Simulation summary

formula	case	functional	remark	result
bilayer of GaSe-type GaInS2 (S-In-Ga-S from the bottom) on ZrS2 in AbC AccA stacking	sites lettered from the bottom, anions in capitals, strained to a common lattice	r2SCAN+rVV10	not checked against measurements	valence band maximum relative to the vacuum above (at 0.21 of the way from Γ to K) -6.270 eV; share of the valence band maximum on layer 1 from the bottom 26 %; share of the valence band maximum on layer 2 from the bottom 74 %; conduction band minimum relative to the vacuum above (at M) -4.858 eV; share of the conduction band minimum on layer 1 from the bottom 99 %; share of the conduction band minimum on layer 2 from the bottom 1 %
B-Ta$_{2}$O$_{5}$	$\mathrm{Br_{O}}$ defect, on the 4e site with 2 Ta neighbours at a mean 1.91 Å	r2SCAN	-	unpaired electrons (charge +7) 0.0
sellaite (MgF$_{2}$)	$\mathrm{Ca_{Mg}}$ defect	r2SCAN with HSE06 band edges	-	only stable charge 0.00 e
In-Ga-O in the amorphous phase (In:Ga at. ratio 1:2)	Ga atom (bonded to 4 O; 3.70 Å from the defect) at an O vacancy with one H 4.3 Å away (charge +1; as H on metal; the missing O was bonded to 1 In and 2 Ga; the metals nearest to the vacant site are Ga at 1.9 Å, In at 2.0 Å, Ga at 2.3 Å, In at 2.9 Å and Ga at 3.5 Å)	LAK on r2SCAN geometries	such values missed their lab check; a learned potential made the glass	quadrupole coupling C_Q of ⁷¹Ga -14.4 MHz